DFT results

Task: estimate the HSE result for a germanium vacancy (V_Ge) in the vicinity of the Ge(001)-GeO2 interface (Ge side of interface 2, 8.4 Å in, site bound to 4 Ge) (remark: one site in one model).
Answer: total spin magnetization in charge state 0 0.00 μ_B and minimum germanium–germanium separation across the vacancy in the 0 charge state 3.16 Å

Q: What does rev-vdW-DF2 on r2SCAN+rVV10 geometries give for single Br atom on free-standing 1H-MoS2 (monolayer), two S vacancies, one per face, at the shortest possible distance (atom at the site where it lands)?
A: The net magnetic moment is 1 μ_B.

Task: estimate the HSE result for interstitial H near the interface of ZrO2/SiO2 on Si(001) (1.4 Å into the amorphous ZrO2 from interface 3, the second interface of SiO2 with ZrO2, bonded to 1 O at charge +1, bonded to 2 Zr at charge -1) (remark: one site in one model).
Answer: total spin magnetization in charge state -1 0.00 μ_B, d_min of the H atom (bond to Zr, q = -1) 1.973 Å and IAO atomic charge of H for the defect in charge state -1 -0.30 e

Task: estimate the HSE06+D3(BJ) result for a missing W atom near the interface between an amorphous Al2O3 overlayer and monolayer WSe2 (3.2 Å from interface 2 on the monolayer WSe2 side, 6-fold Se-coordinated site) (remark: one site in one model; the carrier is trapped on other atoms nearby).
Answer: total spin magnetization in charge state -4 2 μ_B, minimum selenium–selenium separation across the vacancy in the -4 charge state 3.18 Å and maximum on-site spin moment from Hirshfeld partitioning, on W, charge state -4 0.52 μ_B

Task: estimate the HSE result for an arsenic vacancy with H added, close to the interface between Al2O3 and In-terminated InAs(001) (2.0 Å into InAs from interface 1 (cation-terminated top (001) face of InAs, in contact with Al2O3)) (remark: one site in one model; its depth differs with its charge).
Answer: total spin magnetization in charge state -1 1 μ_B, d_min of the H atom (bond to In, q = -1) 1.737 Å, IAO atomic charge of H for the defect in charge state -1 -0.16 e and maximum on-site spin moment from Hirshfeld partitioning, on In, charge state -1 0.22 μ_B

Q: What does HSE give for the S-substituted N dangling bond (three Ga back-bonds) near the Si3N4/polar GaN interface (1.0 Å inside GaN from interface 2, Si3N4/GaN on the (000-1) N face) (remark: one site in one model)?
A: The total spin magnetization in charge state 0 is 0.00 μ_B, the d_min of the S atom (bond to Ga, q = 0) is 2.207 Å and the IAO atomic charge of S for the defect in charge state 0 is -0.16 e.

Q: What does HSE give for In_i at the a-SiO2/a-InGaZnO4 interface (model no. 2) (z = 0.6 Å into a-SiO2 (z = 0 at interface 1), nearest bonded atoms 6 O at q = +3 and 6 O at q = +1) (remark: one site in one model)?
A: The total spin magnetization in charge state +2 is 1 μ_B, the d_min of the In atom (bond to O, q = +2) is 2.113 Å, the IAO atomic charge of In for the defect in charge state +2 is 1.26 e and the maximum on-site spin moment from Hirshfeld partitioning, on In, charge state +2 is 0.48 μ_B.

Q: What does r2SCAN+rVV10 give for one H atom on free-standing monolayer h-BN with a four-atom hole (one N and its three neighbours) whose 6 rim atoms each carry one H (at the transition state for passing through) (remark: changing places with one of the sheet's atoms may be far easier)?
A: The net magnetic moment is 1 μ_B.

Q: What does HSE06-D3(BJ) on r2SCAN+rVV10 geometries give for one Cl guest atom on free-standing monolayer 1H-MoS2 in which one S of the top face is swapped for O (from-above landing site)?
A: The net magnetic moment is 1 μ_B and the computed HOMO–LUMO gap at the Γ point in a periodic sheet of 81 atoms is 1.36 eV.

Q: What does HSE06-D3(BJ) on r2SCAN+rVV10 geometries give for one Ne atom on free-standing monolayer 1H-MoS2 with two neighbouring S vacancies in the upper face (at the TS for diffusion through the layer) (remark: bonds of the sheet break open; new bonds form within the sheet)?
A: The net magnetic moment is 2 μ_B, the magnitude of the largest atomic moment opposing the main one, in its PAW sphere is 0.55 μ_B, the largest absolute atomic moment inside the PAW augmentation sphere is 0.74 μ_B and the computed HOMO–LUMO gap at the Γ point in a periodic sheet of 79 atoms is 0.70 eV.

Task: estimate the HSE result for Ge on Ga's site near the interface of amorphous Al2O3 on amorphous InGaZnO4 (0.2 Å into the amorphous InGaZnO4 from interface 2, at a site bonded to 5 O) (remark: one site in one model).
Answer: total spin magnetization in charge state +1 0.00 μ_B, d_min of the Ge atom (bond to O, q = +1) 1.790 Å and IAO atomic charge of Ge for the defect in charge state +1 1.56 e

Q: What does HSE give for a near-interface V_Si for SiO2 on polar-face 4H-SiC (model 4) (C-coordinated site (CN = 4) in 4H-SiC, d = 1.3 Å from interface 2, (000-1) C face in contact with SiO2) (remark: one site in one model; the defect moves or rebonds away from this site)?
A: The total spin magnetization in charge state +1 is 1 μ_B, the minimum carbon–carbon separation across the vacancy in the +1 charge state is 1.56 Å and the maximum on-site spin moment from Hirshfeld partitioning, on C, charge state +1 is 0.49 μ_B.

Task: estimate the HSE result for Ca_ad on free-standing ML 2H-WSe2 (remark: such sites, shapes and spins missed their lab check).
Answer: net magnetic moment from spin at q = +2 0.0 μ_B, shortest Ca–Se interatomic distance at charge +2 2.78 Å, perpendicular height of the Ca atom above the sheet's outermost atomic plane for q = +2 1.97 Å, QB(Ca) at q = +2 1.57 e, net magnetic moment from spin at q = +1 1 μ_B and shortest Ca–Se interatomic distance at charge +1 2.95 Å

Q: What does HSE give for Ga replacing Hf near the interface of an amorphous HfO2 layer on amorphous InGa3Zn2O8 (within a-HfO2, 1.9 Å beyond interface 1, first shell of 6 O) (remark: one site in one model)?
A: The total spin magnetization in charge state 0 is 1 μ_B, the d_min of the Ga atom (bond to O, q = 0) is 1.900 Å, the IAO atomic charge of Ga for the defect in charge state 0 is 1.02 e and the maximum on-site spin moment from Hirshfeld partitioning, on O, charge state 0 is 0.46 μ_B.

Q: What does HSE give for gallium on the silicon site near the interface of SiO2 on polar-face Al0.25Ga0.75N (5.8 Å inside the a-SiO2 layer, measured from interface 2 with the N-face (000-1) of Al0.25Ga0.75N, site bonded to 4 O atoms) (remark: one site in one model)?
A: The total spin magnetization in charge state 0 is 1 μ_B, the d_min of the Ga atom (bond to O, q = 0) is 1.770 Å, the IAO atomic charge of Ga for the defect in charge state 0 is 1.25 e and the maximum on-site spin moment from Hirshfeld partitioning, on O, charge state 0 is 0.78 μ_B.

Task: estimate the HSE result for an O-vacancy complex with 2 N in place of 2 neighboring O, near the interface between amorphous ZrO2 and the amorphous Al2O3 beneath it (in the amorphous Al2O3, 0.1 Å away from interface 1) (remark: one site in one model; involves a charge at which two N have bonded as N2 or its anion).
Answer: total spin magnetization in charge state +2 0.00 μ_B

Q: What does HSE give for H interstitial near the interface between HfO2 and Ga-terminated GaAs(001) (0.7 Å into the amorphous HfO2 from interface 2, the lower cation-terminated (001) face of GaAs against HfO2, bonded to 1 O at charge +1, bonded to 1 O at charge -1) (remark: one site in one model; the H stays a proton, with its electrons on the stack's own atoms)?
A: The total spin magnetization in charge state -1 is 0.00 μ_B, the d_min of the H atom (bond to O, q = -1) is 0.972 Å and the IAO atomic charge of H for the defect in charge state -1 is 0.38 e.

Task: estimate the HSE result for an O vacancy with 2 N in place of 2 O beside it near the interface of Al2SiO5 on GaN(0001) (0.8 Å into the amorphous Al2SiO5 from interface 1, the Ga face, (0001), of GaN against Al2SiO5) (remark: one site in one model; its depth differs with its charge).
Answer: total spin magnetization in charge state +1 1 μ_B and maximum on-site spin moment from Hirshfeld partitioning, on N, charge state +1 0.70 μ_B

Task: estimate the HSE result for a Ga vacancy near the Si3N4 interface on both polar faces of Al0.25Ga0.75N (at 5.8 Å into Al0.25Ga0.75N off interface 1, the Al0.25Ga0.75N (0001) metal-polar face bordering Si3N4, with bonds to 4 N) (remark: one site in one model).
Answer: total spin magnetization in charge state -1 2 μ_B, minimum nitrogen–nitrogen separation across the vacancy in the -1 charge state 3.49 Å and maximum on-site spin moment from Hirshfeld partitioning, on N, charge state -1 0.74 μ_B

Task: estimate the HSE result for a Ga dangling bond (backed by three As) with Mg in place of the Ga near the interface of Al2O3 on In0.5Ga0.5As(110) (0.8 Å into the In0.5Ga0.5As from interface 2, the lower (110) face of In0.5Ga0.5As against Al2O3) (remark: one site in one model).
Answer: total spin magnetization in charge state 0 0.00 μ_B, d_min of the Mg atom (bond to As, q = 0) 2.567 Å and IAO atomic charge of Mg for the defect in charge state 0 1.36 e

Task: estimate the HSE result for O interstitial near the amorphous HfO2/amorphous SiO2 interface (within amorphous HfO2, 6.0 Å off interface 1, attached to 2 O in charge state q = +2, to 3 Hf in charge state q = -2) (remark: one site in one model; the defect moves or rebonds away from this site; its depth differs with its charge).
Answer: total spin magnetization in charge state -1 1 μ_B, d_min of the O atom (bond to Hf, q = -1) 2.022 Å, IAO atomic charge of O for the defect in charge state -1 -0.73 e and maximum on-site spin moment from Hirshfeld partitioning, on O, charge state -1 0.78 μ_B

Task: estimate the HSE result for Zn on Al's site near the interface of amorphous Al2O3 on amorphous In3GaZn2O8 (1.2 Å into the amorphous Al2O3 from interface 2, at a site bonded to 4 O) (remark: one site in one model).
Answer: total spin magnetization in charge state -1 0.00 μ_B, d_min of the Zn atom (bond to O, q = -1) 1.893 Å and IAO atomic charge of Zn for the defect in charge state -1 1.54 e

Task: estimate the HSE result for hydrogen at an interstitial site near the junction of orthorhombic-phase Hf0.5Zr0.5O2(100) and amorphous SiO2 (orthorhombic Hf0.5Zr0.5O2, 6.2 Å from interface 2, O CN = 1 at q = +1, Hf CN = 1 and Zr CN = 1 at q = -1) (remark: one site in one model).
Answer: total spin magnetization in charge state -1 0.00 μ_B, d_min of the H atom (bond to Zr, q = -1) 1.942 Å and IAO atomic charge of H for the defect in charge state -1 -0.22 e

Task: estimate the HSE result for a Si dangling bond (backed by two Si and one O) with added O near the interface of HfO2/SiO2 on Si(001) (0.5 Å into the Si from interface 4, the lower (001) face of Si against SiO2) (remark: one site in one model; the passivant also bonds to other atoms).
Answer: total spin magnetization in charge state -1 0.00 μ_B, d_min of the O atom (bond to Si, q = -1) 1.642 Å and IAO atomic charge of O for the defect in charge state -1 -0.90 e